Task: estimate the WC result for Mg<sub>Y</sub><sup>0</sup> in Mg<sub>3</sub>YZn<sub>3</sub> intermetallic (P6<sub>3</sub>/m, #176) (28-atom cell).
Answer: density of states within about 0.4 eV of the Fermi level 0.425 states/eV per atom

Task: estimate the HISS result for a neutral native strontium interstitial (Sr_i) in Hf1 Ir1 O6 Sr2 (C2/m) (30 atoms/cell).
Answer: net spin moment of the cell 1 μB and largest spin moment on one atom 0.595 μB

Task: estimate the PBEsol+D3(BJ) result for the (110) surface of AgInBi (F-43m) (4.8 Å film) (remark: doubtful).
Answer: density of states within about 0.2 eV of the Fermi level 0.568 states/eV per atom

Task: estimate the BEEF-vdW result for NdCuAl<sub>3</sub> intermetallic (I4mm, #107).
Answer: magnetic moment 0.68 μB/atom

Q: What does HSE06 give for MgPb<sub>3</sub>S<sub>2</sub>Se<sub>2</sub> (R-3m, #166)?
A: The formation energy is -0.77 eV/atom.

Task: estimate the PBEsol result for Sn<sub>2</sub>Ge<sub>3</sub>SeTe<sub>4</sub>(100) (Imm2, #44) (8.4 Å film).
Answer: surface energy 0.27 J/m2

Task: estimate the PET-OMAD-S (machine-learned potential) result for ScAgGe (scandium silver germanide) (P-6m2, #187).
Answer: volume 18.1 Å³/atom

Task: estimate the HSE06 result for V<sub>S</sub><sup>0</sup> (next to 6 Sr) in RaSr<sub>2</sub>S<sub>3</sub> (radium strontium sulfide) (P-3m1, #164) (24-atom cell, from the pure elements) (remark: doubtful: it includes the strain energy of another functional's geometry).
Answer: formation energy 4.98 eV

Q: What does HSE06 give for a (111) slab of Mg<sub>3</sub>Ga intermetallic (about 12 Å thick, with In for the outermost Ga) (remark: doubtful)?
A: The density of states within about 0.2 eV of the Fermi level is 0.299 states/eV per atom.

Task: estimate the mBEEF result for Ga<sub>3</sub>AlP<sub>3</sub>Sb(11-20) (R3m, #160) (7.9 Å film).
Answer: ionization potential 5.46 eV

Q: What does r2SCAN give for the (101) face of Fe<sub>2</sub>Ir<sub>3</sub>Zn intermetallic (P4/mmm, #123) (10.4 Å film)?
A: The magnetic moment is 1.14 μB/atom.

Q: What does PET-OMat-S (machine-learned potential) give for L12 CoPt<sub>3</sub>?
A: The formation energy is -0.07 eV/atom.

Q: What does HSE06@PBE give for an isolated sheet of InGaSSe (Cm, #8) (3 layers)?
A: The theoretical smallest direct gap is 2.541 eV.

Task: estimate the HISS result for the (010) surface of In2Al3As5 (Cm) (8.3 Å film).
Answer: electron affinity 3.82 eV

Task: estimate the PBEsol result for Co<sub>4</sub>NiPtAl<sub>6</sub> intermetallic (C2/m, #12).
Answer: energy of mixing from Co2PtAl3 and Co2NiAl3 in the Cmmm structure 4.055 meV/atom, Poisson's ratio (Hill average) 0.287, longitudinal speed of sound in a polycrystal 6.410 km/s, transverse speed of sound in a polycrystal 3.501 km/s and elastic Debye temperature 508.7 K

Q: What does HSE06 give for scandium(III) sulfide(010) (C2/c, #15) (5.4 Å film)?
A: The mean distance to the nearest neighbour is 2.439 Å, the distance between the film's outermost nuclei is 3.573 Å and the shortest distance between two atoms is 2.399 Å.